Calculated properties

At the HSE03 level, Rh2Pt3 (I4/mmm) shows a density of states within about 0.2 eV of the Fermi level of 1.350 states/eV per atom. According to BLYP, a (100) film of CaRuCuSi2 (about 8 Å thick, with Mg for the outermost Ca) has a density of states within about 0.2 eV of the Fermi level of 0.631 states/eV per atom.